Calculated properties

[GGA-PBEsol] Mg2Ni6BH (space group Fm-3m, cubic): average volume per atom = 10.3 Å3/atom
[r²SCAN] Rb3TmS3 (space group C2/m, monoclinic): average volume per atom = 36.1 Å3/atom
[r2SCAN+U] LiNi3O6 (space group R3): average volume per atom = 8.7 Å3/atom
[r2SCAN+rVV10] IrTe2Cl (space group P21/m, monoclinic): average volume per atom = 26.5 Å3/atom
[r2SCAN+rVV10] FePS4 (space group C2/m): average volume per atom = 20.6 Å3/atom
[r²SCAN] Ga3Al2As3Te3 (space group P31m, trigonal): average volume per atom = 26.8 Å3/atom
[r²SCAN] Li5CrBr8 (space group Cmmm, orthorhombic): average volume per atom = 23.1 Å3/atom
[r2SCAN+D4] SOCl2 (space group P21/c, monoclinic): average volume per atom = 25.2 Å3/atom
[r²SCAN] Hg7Ga11Ge7P25 (space group P1, triclinic): average volume per atom = 21.4 Å3/atom
[r²SCAN] U4BC3 (space group C2/m, monoclinic): average volume per atom = 14.2 Å3/atom
[r²SCAN] Na2Sr(O2)2 (space group I-42d, tetragonal): average volume per atom = 14.7 Å3/atom
[r2SCAN+rVV10] K3TaMn2P4 (space group Cm, monoclinic): average volume per atom = 25.1 Å3/atom